First-principles data

Calculations on LaCuTe2 in P3m1 with r2SCAN yield a theoretical smallest direct gap of 1.54 eV. With HSE06, we obtain for CuZn3InS5 in P1, no. 1 a theoretical smallest direct gap of 2.18 eV and a theoretical SOC-corrected band gap of 2.18 eV.